- Ba4Cu3TiO9 (Pm-3n): r²SCAN magnetic moment per atom 0.0 Bohr magnetons per atom
- CrFeSe4 (C2/m, monoclinic): r²SCAN+rVV10 magnetic moment per atom 0.0 Bohr magnetons per atom